β-Si3N4(0001) with NH2 at 6.0 × 10¹⁴ cm⁻² and NH at 6.0 × 10¹⁴ cm⁻², reaction N-H* + N-ZnEt* → (N)2Zn* + C2H6 (later ligand exchange; following N-H* + ZnEt2 → N-ZnEt* + C2H6; the grafted Zn is bonded to one N and one NH2 of the surface), A_cell = 1.50 nm² by transition-state theory on rev-vdW-DF2//r²SCAN+rVV10 (remark: r2SCAN+rVV10 missed its lab check on barriers; a lower path may exist; may be largely strain) => base-10 logarithm of the rate constant in s⁻¹ for crossing the activation barrier at 100 °C -8.0, base-10 logarithm of the rate constant in s⁻¹ for crossing the activation barrier at 200 °C -3.5, base-10 logarithm of the rate constant in s⁻¹ for crossing the activation barrier at 300 °C -0.7, base-10 logarithm of the rate constant in s⁻¹ for crossing the activation barrier at 400 °C 1.4
hydroxylated (101) surface of α-cristobalite SiO2, 4.9 OH nm⁻², all single silanols, reaction O-H* + CoCp(CO)2 → O-Co(CO)2* + CpH (first ligand exchange), in-plane supercell area 1.63 nm² by transition-state theory on ωB97M-V//r²SCAN+rVV10 (remark: r2SCAN+rVV10 missed its lab check on barriers; a spin crossing wasn't calculated) => log10(k/s⁻¹) from the adsorbed state at 100 °C -11.3, log10(k/s⁻¹) from the adsorbed state at 200 °C -6.3, log10(k/s⁻¹) from the adsorbed state at 300 °C -3.1, log10(k/s⁻¹) from the adsorbed state at 400 °C -0.8
F-terminated Si(100)-(2×1), one F per dimer atom, etch step (*Si)2(*SiF)GeF + HF(g) → (*Si)2GeF2 + *SiHF (HF breaking the Ge-Si dimer bond; Ge in place of the reacting Si atom), 1.18 nm² slab cell by transition-state theory on rev-vdW-DF2//r²SCAN+rVV10 (remark: r2SCAN+rVV10 missed its lab check on barriers) => log10(k/s⁻¹) from the adsorbed state at 25 °C -12.7, log10(k/s⁻¹) from the adsorbed state at 250 °C -1.7, log10(k/s⁻¹) from the adsorbed state at 600 °C 4.2
clean Ge(001)-2x1, reaction GeH3C4H9(g) → GeH2C4H9* + H* (dissociative adsorption) at the two atoms of one dimer (bare Ge and bare Ge), in-plane supercell area 2.56 nm² by transition-state theory on r²SCAN+rVV10 (remark: this method missed its lab check on barriers) => log10(k/s⁻¹) from the adsorbed state at 300 °C 7.2, log10(k/s⁻¹) from the adsorbed state at 400 °C 8.0, log10(k/s⁻¹) from the adsorbed state at 500 °C 8.5